Simulation summary

PBEsol ΔSCF on r²SCAN+rVV10 geometries gives a surface Co atom (bonded to 9 Co, and to N of the adsorbate; 0.2 Å above the adsorbate-free surface's top heavy atom; one of 2 alike) beside the adsorbed product of the step SiH3(NiPr2) → SiH3* + NiPr2* on bare Co(0001) (coverage 1.19 per nm²) (remark: its lab check passed, but had no case like this; the product may have lower forms; about the mean of a spin-split line) a Co 2p3/2 relative binding energy (substrate line set to zero) of -0.09 eV.